PBEsol run on Ti₂CoGa(110) surface [#123], film thickness 5.9 Å finished: density of states within about 0.2 eV of the Fermi level = 0.822 states/eV per atom
PBEsol run on W2Co [I4/mcm], (101) surface, 5.5 Å film finished: density of states within about 0.2 eV of the Fermi level = 1.250 states/eV per atom
BEEF-vdW run on Ag₂CuSbSe₄(100) surface [#121], film thickness 8.6 Å finished: density of states within about 0.2 eV of the Fermi level = 0.543 states/eV per atom
HSE06 run on Ta₄Nb₅Rh(110) surface [#123], film thickness 9.2 Å finished: density of states within about 0.2 eV of the Fermi level = 0.755 states/eV per atom